Calculated properties

NaAlSeS (space group I212121) by r2SCAN => DOS effective mass md* of the conduction band 0.28 m0, conduction-band effective DOS at 300 K 3.7e+18 cm^-3, energy difference between the first and second conduction bands 0.46 eV, effective mass of holes 1.7 m0, hole DOS effective mass 3.4 m0, effective density of states in the valence band at 300 K 1.6e+20 cm^-3
Cu2GdLaO2Se2 (space group P4mm) by r2SCAN => DOS effective mass md* of the conduction band 0.35 m0, conduction-band effective DOS at 300 K 5.2e+18 cm^-3, energy offset of the next same-spin conduction band 0.12 eV, effective mass of holes 0.87 m0, hole DOS effective mass 2.1 m0, effective density of states in the valence band at 300 K 7.6e+19 cm^-3
CsHgAsO4 (space group P-1) by r2SCAN => DOS effective mass md* of the conduction band 0.61 m0, conduction-band effective DOS at 300 K 1.2e+19 cm^-3, energy difference between the first and second conduction bands 1.76 eV, effective mass of holes 4.8 m0, hole DOS effective mass 4.9 m0, effective density of states in the valence band at 300 K 2.7e+20 cm^-3
Li6UO6 (hexalithium uranate) (space group R-3m) by r2SCAN => DOS effective mass md* of the conduction band 21 m0, conduction-band effective DOS at 300 K 2.5e+21 cm^-3, energy difference between the first and second conduction bands 0.74 eV, effective mass of holes 3.2 m0, hole DOS effective mass 15 m0, effective density of states in the valence band at 300 K 1.4e+21 cm^-3
Sc2TeO6 (scandium tellurate) (space group P42/mnm) by r2SCAN => DOS effective mass md* of the conduction band 3.4 m0, conduction-band effective DOS at 300 K 1.6e+20 cm^-3, energy difference between the first and second conduction bands 0.62 eV, effective mass of holes 2.0 m0, hole DOS effective mass 2.0 m0, effective density of states in the valence band at 300 K 6.8e+19 cm^-3
CrSO4 (space group Cmcm) by r2SCAN+U => DOS effective mass md* of the conduction band 1.2 m0, conduction-band effective DOS at 300 K 3.4e+19 cm^-3, energy offset of the next same-spin conduction band 0.72 eV, effective mass of holes 3.7 m0, hole DOS effective mass 8.8 m0, effective density of states in the valence band at 300 K 6.6e+20 cm^-3
Ag2PO3F (silver fluorophosphate) (space group C2/c) by r2SCAN => DOS effective mass md* of the conduction band 0.48 m0, conduction-band effective DOS at 300 K 8.4e+18 cm^-3, energy difference between the first and second conduction bands 0.51 eV, effective mass of holes 8.0 m0, hole DOS effective mass 13 m0, effective density of states in the valence band at 300 K 1.1e+21 cm^-3
C4H6K2MoO11 (space group P21) by r2SCAN+U+rVV10 => DOS effective mass md* of the conduction band 19 m0, conduction-band effective DOS at 300 K 2.1e+21 cm^-3, energy difference between the first and second conduction bands 0.00 eV, effective mass of holes 44 m0, hole DOS effective mass 21 m0, effective density of states in the valence band at 300 K 2.4e+21 cm^-3
MgCa2BaSi2O8 (space group P-3m1) by r2SCAN => DOS effective mass md* of the conduction band 0.45 m0, conduction-band effective DOS at 300 K 7.7e+18 cm^-3, energy difference between the first and second conduction bands 0.39 eV, effective mass of holes 2.3 m0, hole DOS effective mass 4.1 m0, effective density of states in the valence band at 300 K 2e+20 cm^-3
C14H8ClCuN5O4 (space group Cc) by r2SCAN+rVV10 => DOS effective mass md* of the conduction band 17 m0, conduction-band effective DOS at 300 K 1.8e+21 cm^-3, energy offset of the next same-spin conduction band 0.00 eV, absolute energy difference between the majority- and minority-spin conduction band edges 1.05 eV, effective mass of holes 25 m0, hole DOS effective mass 14 m0
Hg2Na2CsF7 (space group I4/mmm) by r2SCAN => DOS effective mass md* of the conduction band 0.48 m0, conduction-band effective DOS at 300 K 8.3e+18 cm^-3, energy difference between the first and second conduction bands 1.51 eV, effective mass of holes 0.91 m0, hole DOS effective mass 3.1 m0, effective density of states in the valence band at 300 K 1.4e+20 cm^-3
Ca2Te3O8 (space group C2/c) by r2SCAN => DOS effective mass md* of the conduction band 2.5 m0, conduction-band effective DOS at 300 K 1e+20 cm^-3, energy difference between the first and second conduction bands 0.21 eV, effective mass of holes 5.2 m0, hole DOS effective mass 6.1 m0, effective density of states in the valence band at 300 K 3.8e+20 cm^-3